{"formula": "AlF₃ (amorphous)", "case": "reaction Al* + 3 F* + 2 SiCl4(g) → Al vacancy + AlFCl2(g) + 2 SiFCl3(g) at a top Al atom (originally bonded to 5 F), 1.39 nm² slab cell", "xc": "rev-vdW-DF2//r²SCAN+rVV10", "remark": "r2SCAN+rVV10 missed its lab check on which materials etch; one site of one small amorphous model", "overall reaction energy per atom removed [eV]": 3.20}
{"formula": "(100) surface of β-ZrF₄ with one ZrF₄ unit added", "case": "reaction Zr* + 4 F* + pyridine(g) → ZrF4(py)(g) (py = pyridine) at the added Zr atom (originally bonded to 6 F), 1.54 nm² slab cell", "xc": "r²SCAN+rVV10", "remark": "not checked against measurements", "overall reaction energy per atom removed [eV]": 0.90}
{"formula": "bulk NiCl2", "sg": "R-3m", "case": "etch reaction NiCl2(s) + 2 pyridine(g) → NiCl2(py)2(g) (py = pyridine)", "xc": "ωB97M-V//r²SCAN+rVV10", "remark": "only r2SCAN+rVV10 has a lab check's verdict; a structure isn't fully relaxed; another spin state is close in energy", "overall reaction energy per atom removed [eV]": -0.04}
{"formula": "clean In₂O₃(111) slab with the bixbyite structure", "case": "reaction In* + 3 HCl(g) + 2 NH3(g) → In vacancy holding 3 H + InCl3(NH3)2(g) at a top In atom (originally bonded to 5 O), 1.78 nm² slab cell", "xc": "rev-vdW-DF2//r²SCAN+rVV10", "remark": "not checked against measurements", "overall reaction energy per atom removed [eV]": -3.31}
{"formula": "β-ZrF₄(100) slab", "case": "reaction Zr* + 4 F* + 3 Hhfac(g) → Zr vacancy + ZrF(hfac)3(g) + 3 HF(g) at a top Zr atom (originally bonded to 6 F), 1.54 nm² slab cell", "xc": "HSE06-D3(BJ)//r²SCAN+rVV10", "remark": "r2SCAN+rVV10 missed its lab check on which materials etch", "overall reaction energy per atom removed [eV]": 2.72}
{"formula": "fluorinated β-Ga2O3(010), with 11.6 F per nm²", "case": "reaction Ga* + 3 F* + 3 HBr(g) → Ga vacancy + GaBr3(g) + 3 HF(g) at a top Ga atom (originally bonded to 3 F and 2 O), 1.37 nm² cell", "xc": "HSE06-D3(BJ)//r²SCAN+rVV10", "remark": "r2SCAN+rVV10 missed its lab check on which materials etch; the surface is metastable, as it has a lower form", "overall reaction energy per atom removed [eV]": 2.54}
{"formula": "Al₂O₃ in its bulk form", "sg": "R-3c", "case": "etch reaction 1/2 Al2O3(s) + 3 HCl(g) + 2 pyridine(g) → AlCl3(py)2(g) + 1.5 H2O(g) (py = pyridine)", "xc": "r²SCAN+rVV10", "overall reaction energy per atom removed [eV]": -1.02}
{"formula": "ZnF₂(110) with a single extra ZnF₂ formula unit", "case": "reaction Zn* + 2 F* + 2 Hhfac(g) → Zn(hfac)2(g) + 2 HF(g) at the added Zn atom (originally bonded to 5 F), 1.65 nm² slab cell", "xc": "r²SCAN+rVV10", "remark": "this method missed its lab check on which materials etch; a structure isn't fully relaxed", "overall reaction energy per atom removed [eV]": 1.23}
{"formula": "MgF₂(110)", "case": "reaction Mg* + 2 F* + 2 HNMe2(g) → Mg vacancy + Mg(NMe2)2(g) + 2 HF(g) at a top Mg atom (originally bonded to 5 F), 1.58 nm² slab cell", "xc": "HSE06-D3(BJ)//r²SCAN+rVV10", "remark": "r2SCAN+rVV10 missed its lab check on which materials etch", "overall reaction energy per atom removed [eV]": 8.73}
{"formula": "surface-fluorinated wurtzite ZnO(101̄0), θ(F) = 11.9 nm⁻²", "case": "reaction Zn* + 2 F* + SiBr4(g) → Zn vacancy + ZnFBr(g) + SiFBr3(g) at a top Zn atom (originally bonded to 4 F and 1 O), 1.34 nm² slab cell", "xc": "rev-vdW-DF2//r²SCAN+rVV10", "remark": "r2SCAN+rVV10 missed its lab check on which materials etch; the surface is metastable, as it has a lower form", "overall reaction energy per atom removed [eV]": 0.95}
{"formula": "HfF₄(100) with a single extra HfF₄ formula unit", "case": "reaction Hf* + 4 F* + HI(g) → HfF3I(g) + HF(g) at the added Hf atom (originally bonded to 6 F), 1.52 nm² slab cell", "xc": "rev-vdW-DF2//r²SCAN+rVV10", "remark": "r2SCAN+rVV10 missed its lab check on which materials etch", "overall reaction energy per atom removed [eV]": 1.75}
{"formula": "fluorinated (1̄11) surface of monoclinic ZrO₂ with 18.0 F atoms per nm²", "case": "reaction Zr* + 4 F* + 2 C2H6(g) → Zr vacancy + ZrF2(C2H5)2(g) + 2 HF(g) at a top Zr atom (originally bonded to already come out onto the surface, 6.4 Å from its site, and has 6 F), reconstructed surface, 1.33 nm² cell", "xc": "ωB97M-V//r²SCAN+rVV10", "remark": "r2SCAN+rVV10 missed its lab check on which materials etch; the surface has many rebuilt forms, and lower ones may exist; the surface is metastable, as it has a lower form", "overall reaction energy per atom removed [eV]": 7.46}
{"formula": "InF₃(011̄2)", "case": "reaction In* + 3 F* + Sn(acac)2(g) → In vacancy + InF2(acac)(g) + SnF(acac)(g) at a top In atom (originally bonded to 6 F), 1.17 nm² slab cell", "xc": "ωB97M-V//r²SCAN+rVV10", "remark": "r2SCAN+rVV10 missed its lab check on which materials etch", "overall reaction energy per atom removed [eV]": 3.74}
{"formula": "GaF₃ in its bulk form", "sg": "R-3c", "case": "etch reaction GaF3(s) + 2 HCl(g) → GaFCl2(g) + 2 HF(g)", "xc": "rev-vdW-DF2//r²SCAN+rVV10", "remark": "only r2SCAN+rVV10 has a lab check's verdict", "overall reaction energy per atom removed [eV]": 1.45}
{"formula": "amorphous HfO2 with 6.7 F per nm²", "case": "reaction Hf* + 4 F* + SiH4(g) → Hf vacancy + HfHF3(g) + SiH3F(g) at a top Hf atom (originally bonded to 5 F and 1 O), 1.19 nm² cell", "xc": "RPBE//r²SCAN+rVV10", "remark": "r2SCAN+rVV10 missed its lab check on which materials etch; one patch of a glass that a learned potential made; the surface is metastable, as it has a lower form", "overall reaction energy per atom removed [eV]": 2.53}
{"formula": "six-coordinated surface site of ScF₃(100)", "case": "reaction Sc* + 3 F* + 3 HCl(g) → Sc vacancy + ScCl3(g) + 3 HF(g) at a top Sc atom (originally bonded to 6 F), 1.62 nm² slab cell", "xc": "RPBE//r²SCAN+rVV10", "remark": "r2SCAN+rVV10 missed its lab check on which materials etch; includes a rearrangement of the surface; the vacancy's form may be peculiar to r2SCAN+rVV10", "overall reaction energy per atom removed [eV]": 4.70}
{"formula": "LiF(100)", "case": "reaction Li* + F* + SiCl4(g) → Li vacancy + LiCl(g) + SiFCl3(g) at a top Li atom (originally bonded to 5 F), 1.18 nm² cell", "xc": "HSE06-D3(BJ)//r²SCAN+rVV10", "remark": "r2SCAN+rVV10 missed its lab check on which materials etch", "overall reaction energy per atom removed [eV]": 3.37}